First-principles data

Calculations on Hf₀.₂₅Zr₀.₇₅O₂:Sr (3.12 cat%) in the monoclinic P21/c phase with compensating V_O on 1.56% of sites (fully relaxed, single Zr₂₄Hf₇SrO₆₃ SQS) with r2SCAN+rVV10 yield an effective coordination number (ECN) of Sr of 5.7, an average bond length of Sr of 2.397 Å, an effective coordination number (ECN) of Zr of 6.6, an average bond length of Zr of 2.138 Å, an effective coordination number (ECN) of Hf of 6.7 and an average bond length of Hf of 2.130 Å. Calculations on t-phase ZrO₂ (P42/nmc) with 3.12% Sr (cation-site basis) and 1.56% compensating O vacancies (O-site basis) (on a (111) polar-phase template at +2% epitaxial strain, in its own energetically favored orientation, one Zr₃₁SrO₆₃ quasirandom configuration) with r2SCAN+rVV10 (remark: the tetragonal cell is distorted, and is tetragonal only on average) yield an effective coordination number (ECN) of Sr of 6.9, an average bond length of Sr of 2.482 Å, an effective coordination number (ECN) of Zr of 6.6, an average bond length of Zr of 2.152 Å, an effective coordination number (ECN) of O of 3.3 and an average bond length of O of 2.156 Å. With r2SCAN+rVV10, we obtain for ZrO₂:Sr (6.25 cat%) in the monoclinic P21/c phase with compensating V_O on 3.12% of sites (fully relaxed, single Zr₃₀Sr₂O₆₂ SQS) an effective coordination number (ECN) of Sr of 5.7, an average bond length of Sr of 2.390 Å, an effective coordination number (ECN) of Zr of 6.5, an average bond length of Zr of 2.136 Å, an effective coordination number (ECN) of O of 3.3 and an average bond length of O of 2.143 Å. Calculations on Ba-alloyed SrTiO₃ perovskite with 7 Ba on the Sr sublattice per 8 formula units (single SQS, zero stress, space group R3m) with r2SCAN+rVV10 (remark: not checked against measurements) yield an ECN of Sr of 11.7, a maximum displacement of strontium atoms from their ideal sites of 0.13 Å, an average Ti bond length of 1.954 Å, a shortest Ti bond length of 1.875 Å, an ECN of Ti of 5.3 and a maximum displacement of titanium atoms from their ideal sites of 0.19 Å.